r²SCAN+U gives monoclinic Sr15Co8SnNb8O48 (space group C2) a formation energy from the elements of -2.73 eV atom⁻¹.
r2SCAN gives orthorhombic Mn2CoB2 (space group Cmmm) a formation energy from the elements of -0.37 eV atom⁻¹.
r²SCAN+rVV10 predicts that PbLa2O2 (space group I4/mmm) has a formation energy from the elements of -2.78 eV atom⁻¹.
HSE06 gives tetragonal ordered Sn0.5Ge0.5O2 (space group P-42_1m) a formation energy from the elements of -1.65 eV atom⁻¹.
vdW-DF-cx gives tetragonal ZrMoO4 (space group I4_1/amd) a formation energy from the elements of -2.62 eV atom⁻¹.
r²SCAN+rVV10 predicts that tetragonal Sm2BiO2 (space group I4/mmm) has a formation energy from the elements of -2.94 eV atom⁻¹.
r2SCAN gives tetragonal Mn5In2Si (space group I4/mmm) a formation energy from the elements of -0.08 eV atom⁻¹.
r2SCAN gives Ti2PdCu2 (space group Immm) (no spin) a formation energy from the elements of -0.25 eV atom⁻¹.